{"formula": "gaseous CoCl2(NMe3)", "case": "name: dichloro(trimethylamine)cobalt", "xc": "PBE0-D3(BJ)//ωB97X-D3(BJ)", "remark": "not checked against measurements; a ground state's spin is unsure", "adiabatic ionization energy (the cation is in loosely held pieces) [eV]": 8.65}
{"formula": "hydroxylated hexagonal La2O3(0001), with 10.0 OH per nm²", "case": "O atom (in ClMoO2; bonded to Mo, and to La of the surface; accepting an H bond from O) of the adsorbed product of the step O-H* + MoO2Cl2 → O-MoO2Cl* + HCl, coverage 0.83 per nm²", "xc": "HSE06 ΔSCF on r2SCAN+rVV10 geometries", "remark": "its lab check passed, but had no case like this; one of several forms of this termination; the surface is metastable, as it has a lower form; the substrate's O line converged slowly; the product may have lower forms; a little less sure, as it converged slowly", "core-level O 1s binding-energy shift (relative to the substrate's own line) [eV]": 2.30}